Simulation summary

According to DFT (PBEsol), BaLaMnO4 in No. 107 has an average DOS within approximately ±0.2 eV of the Fermi level of 0.167 states/eV per atom, a spin polarization around the Fermi energy of 47.80 % and a highest spin magnetic moment among all atomic sites of 3.486 μ_B.

At the HSE06+D3 level, SbGaCl6 in No. 5 shows a strong-absorption edge at α = 10 × 10⁴ cm⁻¹ of 4.125 eV, an optical reflectance for 589 nm light of 11.49 %, an index of refraction at 589 nm of 2.026, an optical constant k at λ = 589 nm of 0.000, an index of refraction at 193 nm of 2.488 and an optical constant k at λ = 193 nm of 1.004.

At the TASK level, Bi2S2Se in No. 58 (remark: doubtful) shows a m_e* of 0.21 m₀.

At the DFT (r2SCAN) level, TaTi2O6 in No. 162 (P-31m order with 33% unlike pairs) shows a ΔE_f of -3.14 eV atom⁻¹.

According to r2SCAN+D3(BJ)-ATM, La3Cu2Zn4 in No. 12 has a ΔE_f of -0.29 eV atom⁻¹.

At the GFN1-xTB (tight binding) level, HfSi5N8 in No. 82 (remark: doubtful: the cell is unstable against strain in DFT) shows a bulk modulus B of 189 GPa.

At the PET-MAD-S 1.6 (machine-learned potential) level, Zn3Sb2 in C2/m (-1.2% biaxial strain in the (010) plane) shows a volume of 24.8 A^3/atom.

At the DFT (PBEsol) level, InPbI3 in No. 63 shows a ΔE_f of -0.71 eV atom⁻¹.